Simulation summary

Crystal  Case  Theory  Remark  Result
pristine Ge(100) in the p(2×2) asymmetric-dimer structure  etch step COF2(g) → COF (on 1 Ge) + F (on 1 Ge) (COF2 breaking its C-F bond), 1.28 nm² cell  RPBE//r²SCAN+rVV10  not checked against measurements; the path starts from an adduct; the saddle covers only a later part of the step  E(TS) − E(adsorbed reactants) 0.27 eV; saddle-point energy relative to the separated-reactant asymptote 0.47 eV; overall barrier height (largest energy of any state relative to any preceding state) 0.47 eV
α-cristobalite SiO2(101) with 4.9 single silanols per nm²  reaction O-WF5* + MeOH → O-WF4(OMe)* + HF (co-reactant's ligand exchange; following O-H* + WF6 → O-WF5* + HF; the grafted W is bonded to one O of the surface), 1.63 nm² cell  HSE06-D3(BJ)//r²SCAN+rVV10  r2SCAN+rVV10 missed its lab check on barriers  E(TS) − E(adsorbed reactants) 1.12 eV; saddle-point energy relative to the reactant asymptote 0.29 eV; transition-state energy relative to the adsorbed products 0.95 eV
β-Si3N4(0001) with 6.0 OH and 6.0 NH per nm²  etch step (*N)2(*NH)SiF + HCl(g) → (*N)2SiClF···*NH2 (HCl adding across the Si-N back bond (to *NH)), 1.50 nm² cell  HSE06-D3(BJ)//r²SCAN+rVV10 with a CCSD(T) cluster correction  r2SCAN+rVV10 missed its lab check on barriers; the surface is metastable, as it has a lower form  E(TS) − E(adsorbed reactants) 1.36 eV
(110)-oriented silicon in which every top surface atom carries one H atom  etch step H2O2(g) → H2O (near the surface, with no covalent bond to it) + O (on the site's own Si and its neighbour Si), with the surface's Si-Si parted (the first reaction of H2O2 near the Si-Si back bond of (*Si)(*SiH)2SiF), 1.25 nm² cell  RPBE//r²SCAN+rVV10  r2SCAN+rVV10 missed its lab check on barriers; a structure isn't fully relaxed; another bond may react more easily  E(TS) − E(adsorbed reactants) 0.63 eV; saddle-point energy relative to the separated-reactant asymptote 0.72 eV; E<sub>a</sub>,rev 4.91 eV; overall barrier height (largest energy of any state relative to any preceding state) 0.72 eV
GaAs (111)B (clean, 2x2 reconstruction)  reaction Sb(CH3)3(g) → Sb(CH3)2* + CH3* (dissociative adsorption) at two atoms of one trimer (bare As and bare As), 1.66 nm² cell  r²SCAN+rVV10  this method missed its lab check on barriers; a lower path may exist  surface reaction barrier from the adsorbed reactant, E<sub>act</sub> 2.46 eV; ΔE<sub>TS</sub> with reactants at infinite separation as reference 1.92 eV; energetic span δE, max(E<sub>j</sub> − E<sub>i</sub>) with state j after state i 2.46 eV
(0001)-oriented 4H-SiC in which every outermost silicon atom carries one hydrogen atom  etch step (*C)3Si• + CH3Cl(g) → (*C)3SiCl + CH3(g) (the dangling bond taking Cl from CH3Cl), 0.98 nm² cell  HSE06-D3(BJ)//r²SCAN+rVV10  this method missed its lab check on barriers; on the hexagonally stacked one of this polytype's two terraces; semilocal DFT tends to lower or remove radicals' barriers  E(TS) − E(adsorbed reactants) 0.14 eV; saddle-point energy relative to the separated-reactant asymptote -0.10 eV; transition-state energy relative to the adsorbed products 1.18 eV; overall activation energy (maximum energy rise from any state to any later state, desorption included) 0.14 eV
otherwise clean Ge(001)-2×1  reaction I* + H* → HI(g) (recombinative desorption) at facing atoms of two dimer rows (Ge-I and Sn-H), 2.56 nm² cell  HSE06-D3(BJ)//r²SCAN+rVV10  r2SCAN+rVV10 missed its lab check on barriers; no saddle was found  activation energy barrier (E<sub>a</sub>) 1.64 eV
bare Al(111) facet  reaction SiH3(NiPr2) → SiH3* + NiPr2* (dissociative adsorption), 1.10 nm² cell  rev-vdW-DF2//r²SCAN+rVV10  r2SCAN+rVV10 missed its lab check on barriers; a higher saddle may lie on the way; a lower path may exist  surface reaction barrier from the adsorbed reactant, E<sub>act</sub> 0.79 eV; ΔE<sub>TS</sub> with reactants at infinite separation as reference 0.25 eV; E<sub>a</sub>,rev 0.12 eV; energetic span δE, max(E<sub>j</sub> − E<sub>i</sub>) with state j after state i 0.79 eV
hydroxylated m-HfO<sub>2</sub>(-111), OH_t = 2.3 nm⁻² and OH_br = 2.3 nm⁻² (t = terminal, br = bridging)  reaction O-H* + Fe(iPr-amd)2 → O-Fe(iPr-amd)* + HiPr-amd (first ligand exchange; iPr-amd = N,N'-diisopropylacetamidinato), 1.31 nm² cell  ωB97M-V//r²SCAN+rVV10  r2SCAN+rVV10 missed its lab check on barriers; crowded by its periodic images  surface reaction barrier from the adsorbed reactant, E<sub>act</sub> 0.64 eV; ΔE<sub>TS</sub> with reactants at infinite separation as reference -1.63 eV; barrier for the back reaction of the adsorbed products 0.95 eV
(100)-oriented Si<sub>0.5</sub>Ge<sub>0.5</sub> with a 2×1 surface whose dimer atoms each carry one Cl  etch step (*Si)SiCl3 → *SiCl + SiCl2(g) (SiCl2 leaving; once the site has reacted with 2 Cl2), at the Si that starts bonded to Cl at 2.05, Cl at 2.05, Cl at 2.06 and Si at 2.46 Å, whose 2.06 Å bond breaks, whose 2.46 Å bond breaks, 1.22 nm² cell  RPBE//r²SCAN+rVV10  r2SCAN+rVV10 missed its lab check on barriers; includes the strain of a crowded layer; one random arrangement of the alloy  activation energy barrier 0.45 eV; overall activation energy (maximum energy rise from any state to any later state, desorption included) 0.45 eV
hydroxylated bixbyite In2O3(111), with 3.4 bridging OH per nm²  reaction O-H* + O-InCl2* → (O)2InCl* + HCl (later ligand exchange; following O-H* + InCl3 → O-InCl2* + HCl; the grafted In is bonded to one O and one OH of the surface), 1.78 nm² cell  r²SCAN+rVV10  this method missed its lab check on barriers  activation energy barrier (E<sub>a</sub>) 2.24 eV; E<sub>a</sub>,rev (from an intermediate) 0.15 eV; overall activation energy, largest rise from any state to a later one, with desorption included 2.66 eV
fluorinated wurtzite ZnO (10-10) surface with an F coverage of 11.9 nm⁻²  ligand transfer F* + SiH2Cl2 → Cl* + SiH2FCl, which hands Cl to a top Zn atom (originally bonded to 4 F and 1 O), 1.34 nm² cell  r²SCAN+rVV10  this method missed its lab check on barriers; the surface is metastable, as it has a lower form  forward activation barrier starting from the adsorbed reactant 0.43 eV; saddle-point energy relative to the separated reactants -0.12 eV; E<sub>TS</sub> − E<sub>products</sub>(ads) 1.50 eV; overall energy barrier, desorption included (largest energy rise from any state to any later state) 0.63 eV